rev-vdW-DF2 predicts that the reaction SiBr4* → SiBr3* + Br* on Mo(111) (remark: this method missed its lab check; it probably has a faster way to split; no saddle, as the path falls straight to the products; a reactant or product has no intact minimum; further bonds break past the saddle) has an E_max(proposed path) − E(gas-phase reactant) of -4.06 eV.
r2SCAN-D4//PBE0-D3(BJ) gives the gas-phase reaction Sn(MeCp)2 → Sn(MeCp) + MeCp (remark: not checked against measurements) an enthalpy of bond dissociation at 298 K of 243.0 kJ mol⁻¹.
rev-vdW-DF2 gives PH3 adsorbate on the clean (111) surface of nickel (molecularly adsorbed at 1.20 per nm²) (remark: the same calculation in r2SCAN+rVV10 missed its lab check; at best metastable, as a reacted form is lower in r2SCAN+rVV10) an adsorption energy E_ads (negative = exothermic) of -1.48 eV.
rev-vdW-DF2 predicts that the band of the Si-Si stretch of SiH2 bonded to two Si (mixed with the motion of the slab's own bonds; the lower in wavenumber of 2 such; one mode per cell) at the reacting site before the step SiH2* → Si* + H2(g) (bridging the two atoms of one dimer (Si and Si)) on otherwise clean Si(001)-2×1 (2.4 nm² cell) (remark: not checked against measurements; less sure, as it couples to atoms that were held) has a surface-normal component of the infrared intensity per cell of 0.0 km/mol.